Calculated properties

- BaRh₃B₂ [P6/mmm], -2% equibiaxial strain in (0001): mBEEF N(E) within ~0.2 eV of EF 0.323 states/eV per atom, E_strain 15.88 meV/atom, mean in-plane stress σ∥ (positive = tensile) -8.699 GPa